{"formula": "CrTiHfN3", "sg": "P3m1", "xc": "MN15-L", "remark": "not the ground state", "density of states N(E) averaged over approximately E_F ± 0.4 eV [states/eV per atom]": 0.330, "spin polarisation of the electronic states near the Fermi level [%]": 8.99, "largest single-site spin moment (m_max) [μB]": 2.981}
{"formula": "B13C2", "sg": "#166", "case": "substitutional Br on the B site (next to 2 C), 1/26 substitution", "xc": "r²SCAN", "density of states N(E) averaged over approximately E_F ± 0.4 eV [states/eV per atom]": 0.169}
{"formula": "CaNi2Zn3", "sg": "#191", "case": "substitutional Sn on the Zn site (site 1 of 2), x_Sn = 5.56%", "xc": "HSE06", "density of states N(E) averaged over approximately E_F ± 0.4 eV [states/eV per atom]": 0.360}
{"formula": "CdO4Pd3", "sg": "#223", "case": "neutral interstitial Cd, periodic cell with 32 atoms", "xc": "GGA-PBEsol", "density of states N(E) averaged over approximately E_F ± 0.4 eV [states/eV per atom]": 0.252}